ScZr2Bi (Cmcm) / r2SCAN / CIE L* 74 / a* -2 / b* value 1 / C* (CIELAB color) 2
ordered SrPd2Ge0.5Si1.5 (P-4m2) / r2SCAN / real part of the relative permittivity at 633 nm -12 / imaginary permittivity ε″ at 633 nm 9.9